DFT results

Task: estimate the r2SCAN on HSE06 geometries result for the complex formed by a hafnium dopant on an aluminum site and interstitial nitrogen (Hf_Al–Nᵢ) in wurtzite aluminium nitride (P6₃mc) (charge +1, spin 1/2, about C1 symmetry, nucleus: Al with 4 N at 1.86 to 1.89 Å, 5.21 Å from the atom with the most spin).
Answer: ²⁷Al quadrupolar coupling constant 2.31 MHz and N↑ − N↓ in the atom's Voronoi cell 0.004 electrons